First-principles data

## Zn2SiO4 in Pbca, Sb on Si's site
r²SCAN, against HSE06's band edges results
E$_C$ − E$_D$: 1.36 eV
acceptor CTL w.r.t. VBM: 3.46 eV
distance of the deepest charge transition level from the closer band edge: 1.36 eV

## tetragonal protactinium iron antimonide PaFeSb$_2$ in No. 129
r²SCAN+rVV10 results
equilibrium crystal shape (ECS) elongation: 1
flatness of the crystal's equilibrium form: 1.098
percentage area of the main crystallographic form in the equilibrium habit: 37 %
weighted surface energy γ̄ (Wulff shape): 1.15 J m-2
energy of formation of a 5 nm nanocrystal: -0.218 eV/atom
sphericity of the Wulff shape: 0.96

## tetragonal AgCuHgGeS$_4$ in No. 82
r²SCAN+rVV10 results
bulk modulus K: 73 GPa

## ferberite (FeWO4) in P2/c
HSE results
computed smallest direct band-gap energy E$_g$,dir: 2.00 eV
computed electronic band gap E$_g$ with SOC included: 1.97 eV